CuAu-ordered GaAlN2 by LDA -> relative energy vs. the Pm polymorph 6.77 meV per atom
Au1 Pt1 [Pm-3m] by EAM (force field) -> relative energy vs. the Pm polymorph 12.61 meV per atom
Cu1 Mg1 O2 [R-3m] by TPSS (remark: doubtful: it includes the strain energy of another functional's geometry) -> relative energy vs. the Pm polymorph -89.42 meV per atom
Ga1 In3 N4 [P3m1] by GFN1-xTB (tight binding) -> relative energy vs. the Pm polymorph 14.42 meV per atom
Cd4 Se1 Te3 [R3m] by AM05 -> relative energy vs. the Pm polymorph 2.54 meV per atom
zinc-blende SiGe by r2SCAN (remark: doubtful: it includes the strain energy of another functional's geometry) -> relative energy vs. the Pm polymorph 7.00 meV per atom
cubic perovskite BaTiO3 by SevenNet-0 (machine-learned potential) -> relative energy vs. the Pm polymorph 13.27 meV per atom
zinc-blende SiSn by PBE -> relative energy vs. the Pm polymorph -22.10 meV per atom